First-principles data

1. SiHI_ad → SiH_ad + I_ad on RhSi(011) (MnP-type, Si-terminated, axes b < a < c): rev-vdW-DF2 d_TS(Si-I), breaking bond 3.33 angstrom, magnitude of the imaginary frequency at the transition state in the rigid-slab approximation 135 cm⁻¹, net Bader charge on the adsorbate in the activated complex 0.24 e, ΔE_ZPE‡ for the forward reaction -0.03 eV
2. dissociation of adsorbed SiI₃OH into SiI₂OH* and I* on Si-terminated t-WSi₂(112) (tetragonal): rev-vdW-DF2 d_TS(Si-I), breaking bond 2.70 angstrom, magnitude of the imaginary frequency at the transition state in the rigid-slab approximation 41 cm⁻¹, net Bader charge on the adsorbate in the activated complex -0.24 e, ΔE_ZPE‡ for the forward reaction -0.03 eV
3. SiClI₃_ads → SiClI₂_ads + I_ads on silicon-terminated NbSi₂(101̄2): rev-vdW-DF2 (remark: the surface itself rearranges) d_TS(Si-I), breaking bond 2.66 angstrom, magnitude of the imaginary frequency at the transition state in the rigid-slab approximation 35 cm⁻¹, net Bader charge on the adsorbate in the activated complex -0.30 e, ΔE_ZPE‡ for the forward reaction -0.02 eV
4. dissociation of adsorbed SiI₂CH₃ into SiICH₃* and I* on Si-terminated t-MoSi₂(112) (tetragonal): rev-vdW-DF2 d_TS(Si-I), breaking bond 2.90 angstrom, magnitude of the imaginary frequency at the transition state in the rigid-slab approximation 15 cm⁻¹, net Bader charge on the adsorbate in the activated complex -0.26 e, ΔE_ZPE‡ for the forward reaction -0.02 eV
5. reaction SiFI₂* → SiFI* + I* on Ru/Si-terminated CsCl-type RuSi(110): rev-vdW-DF2 d_TS(Si-I), breaking bond 3.60 angstrom, magnitude of the imaginary frequency at the transition state in the rigid-slab approximation 44 cm⁻¹, net Bader charge on the adsorbate in the activated complex 0.02 e, ΔE_ZPE‡ for the forward reaction -0.01 eV
6. surface reaction SiH₃I_ads → SiH₃_ads + I_ads on CoSi(100), Co/Si termination: rev-vdW-DF2 (remark: it probably has a faster way to split) d_TS(Si-I), breaking bond 3.18 angstrom, magnitude of the imaginary frequency at the transition state in the rigid-slab approximation 25 cm⁻¹, net Bader charge on the adsorbate in the activated complex -0.22 e, ΔE_ZPE‡ for the forward reaction -0.01 eV
7. the reaction SiHI* → SiH* + I* on Si/Ti-terminated C54-TiSi2(131) (axes a < b < c): rev-vdW-DF2 d_TS(Si-I), breaking bond 2.94 angstrom, magnitude of the imaginary frequency at the transition state in the rigid-slab approximation 45 cm⁻¹, net Bader charge on the adsorbate in the activated complex -0.59 e, ΔE_ZPE‡ for the forward reaction -0.01 eV
8. SiI₂OCH₃_ads → SiIOCH₃_ads + I_ads on silicon-terminated TaSi₂(101̄2): rev-vdW-DF2 d_TS(Si-I), breaking bond 2.96 angstrom, magnitude of the imaginary frequency at the transition state in the rigid-slab approximation 32 cm⁻¹, net Bader charge on the adsorbate in the activated complex -0.55 e, ΔE_ZPE‡ for the forward reaction 0.00 eV
9. the reaction SiICH3* → SiCH3* + I* on Si-terminated TiSi(210) (axes b < c < a): rev-vdW-DF2 d_TS(Si-I), breaking bond 3.21 angstrom, magnitude of the imaginary frequency at the transition state in the rigid-slab approximation 27 cm⁻¹, net Bader charge on the adsorbate in the activated complex -0.51 e, ΔE_ZPE‡ for the forward reaction -0.01 eV
10. decomposition of adsorbed SiI to I and Si adatoms over silicon-terminated IrSi(011) (lattice constants ordered b < a < c): rev-vdW-DF2 d_TS(Si-I), breaking bond 3.43 angstrom, magnitude of the imaginary frequency at the transition state in the rigid-slab approximation 59 cm⁻¹, net Bader charge on the adsorbate in the activated complex 0.35 e, ΔE_ZPE‡ for the forward reaction -0.01 eV
11. dissociation of adsorbed SiFI3 into SiFI2* and I* on Si-terminated CoSi2(111): rev-vdW-DF2 d_TS(Si-I), breaking bond 2.94 angstrom, magnitude of the imaginary frequency at the transition state in the rigid-slab approximation 32 cm⁻¹, net Bader charge on the adsorbate in the activated complex -0.35 e, ΔE_ZPE‡ for the forward reaction -0.03 eV
12. surface reaction SiHI₃_ads → SiHI₂_ads + I_ads on NiSi(111), Ni/Si termination: rev-vdW-DF2 (remark: the saddle is mainly another motion than the bond's breaking; further bonds break past the saddle) d_TS(Si-I), breaking bond 2.60 angstrom, magnitude of the imaginary frequency at the transition state in the rigid-slab approximation 87 cm⁻¹, net Bader charge on the adsorbate in the activated complex -0.10 e, ΔE_ZPE‡ for the forward reaction -0.01 eV